DFT results

At the DFT (r2SCAN) level, InGaIrO6 [#163] shows an asymptotic Curie temperature of -461 K. At the DFT (r2SCAN) level, Hf3Zr3FeGa2 [#189] shows a main component Vzz of the EFG tensor at Hf of -19.5 ×10²¹ V/m², an EFG asymmetry (Hf) of 0.44, a modulus of the hafnium nuclear quadrupole coupling e²Qq/h of 1592 MHz, a highest NQR transition frequency for Hf of 334 MHz, a main component Vzz of the EFG tensor at Zr of 2.08 ×10²¹ V/m² and an EFG asymmetry (Zr) of 0.36. According to r²SCAN+rVV10 shifted to the HSE06 gap, C13H14FNO2S2Si [#2] has a direct absorption edge (α = 1 μm⁻¹) of 3.93 eV, a calculated offset of the absorption onset above the band gap of 0.10 eV, a direct absorption edge (α = 10 μm⁻¹) of 3.98 eV, a 589 nm absorption coefficient due to k-conserving transitions of 0.00 per μm and an ideal solar conversion efficiency of a 0.5 micron thick PV cell without phonon-assisted absorption of 0.1 %. At the DFT (r2SCAN) level, ZrVB2 [Amm2] shows a smallest boron–boron separation d_min of 1.79 angstrom, a V–B nearest-neighbor distance of 2.25 angstrom and a Zr–B nearest-neighbor distance of 2.48 angstrom. At the DFT (r2SCAN) level, Fe5Co [#65] shows a spectral reflectance R(λ) at 450 nm of 51 %, a spectral reflectance R(λ) at 550 nm of 52 %, a spectral reflectance R(λ) at 633 nm of 54 % and a spectral reflectance R(λ) at 650 nm of 55 %. According to DFT (r2SCAN), Ca4In3Ga [#123] has a Ga 4p electron count per atom (filled states) of 2.7 and an occupied Ga 4p band centre relative to EF of -1.45 eV. According to DFT (r2SCAN), Rb2Y2BiO6 [#12] has a magnetic moment at the Bi site of 0.12 Bohr magnetons. According to DFT (r2SCAN), Pb2ZnSi2O7 [P-421m] has a formation energy from the elements of -2.3 eV atom⁻¹. At the DFT (r2SCAN) level, Mg8B5N10I [Imma] shows a main component Vzz of the EFG tensor at I of 21.8 ×10²¹ V/m², an EFG asymmetry (I) of 0.35, a modulus of the iodine nuclear quadrupole coupling e²Qq/h of 363 MHz and a highest NQR transition frequency for I of 106 MHz. At the r²SCAN+U+rVV10 level, RbVI3 [P63cm] shows an energy separation to the next valence band of the same spin of 0.00 eV. According to DFT (r2SCAN), Sc4CoRu3 [#139] has a Sc–Ru nearest-neighbor distance of 2.74 angstrom and a Sc–Co nearest-neighbor distance of 2.77 angstrom. At the r²SCAN+rVV10 shifted to the HSE06 gap level, C2H9N5O7 [#2] shows a static refractive index n(0) of 1.83, an electronic contribution to the dielectric constant of 3.34, a refractive index at 589 nm of 1.93, a long-wavelength birefringence of 0.516, a birefringence at 589 nm of 0.643 and a νd of 8.1. According to DFT (r2SCAN), AgSb [#12] has a main component Vzz of the EFG tensor at Ag of 5.11 ×10²¹ V/m², an EFG asymmetry (Ag) of 0.72, a main component Vzz of the EFG tensor at Sb of -13.3 ×10²¹ V/m², an EFG asymmetry (Sb) of 0.23, a modulus of the antimony nuclear quadrupole coupling e²Qq/h of 175 MHz and a highest NQR transition frequency for Sb of 51.9 MHz. At the DFT (r2SCAN) level, Eu5Ge3 [#140] shows a magnetisation μ0M of 1.77 T and a spin polarization at the Fermi level of 88 %. At the DFT (r2SCAN) level, HfMn6GaSn5 [#187] shows an average Hf Bader charge of 1.39 e, an average Mn Bader charge of 0.24 e, an average Ga Bader charge of -0.60 e and an average Sn Bader charge of -0.45 e. At the DFT (r2SCAN) level, Sr2Ca5Sn3N2 [#65] shows a Ca–N nearest-neighbor distance of 2.28 angstrom, a Sr–N nearest-neighbor distance of 2.57 angstrom, a smallest tin–tin separation d_min of 3.19 angstrom and a Ca–Sn nearest-neighbor distance of 3.32 angstrom. At the DFT (r2SCAN) level, Co2SnGe [#14] shows a Co–Ge nearest-neighbor distance of 2.32 angstrom and a Co–Sn nearest-neighbor distance of 2.57 angstrom. At the DFT (r2SCAN) level, ZrIrSi [#62] shows an average imaginary part of the interband relative permittivity (800–2500 nm) of 18. According to DFT (r2SCAN), BaPtPuS3 [#63] has an average Ba Bader charge of 1.47 e, an average Pt Bader charge of -0.26 e, an average Pu Bader charge of 1.84 e and an average S Bader charge of -1.01 e. According to r²SCAN+rVV10, K3TmBi2S6 [#12] has a formation energy from the elements of -1.4 eV atom⁻¹. According to DFT (r2SCAN), NbIrZn2 [#216] has a formation energy from the elements of -0.4 eV atom⁻¹. According to DFT (r2SCAN), SrPdSn3 [#107] has a Bader volume averaged over Sr sites of 21.0 Å3, a Bader volume averaged over Pd sites of 24.9 Å3 and a Bader volume averaged over Sn sites of 28.6 Å3. At the DFT (r2SCAN) level, Zr2Au3 [I4/mmm] shows a modulus of the Zr atomic spin moment with SO coupling of 0.14 Bohr magnetons. At the r²SCAN+U level, Ni2ScSbO6 [#146] shows a pressure coefficient of the band gap dE_g/dP of 21.6 meV/GPa, a calculated hydrostatic deformation potential of the gap (dE_g/dlnV) of -4.12 eV, a calculated rate of change of the minimum vertical gap with the natural logarithm of volume of -4.13 eV, a normalized volume derivative of the magnetic moment, (V/M)(dM/dV) of 0.08 and a bulk modulus of elasticity of 191 GPa.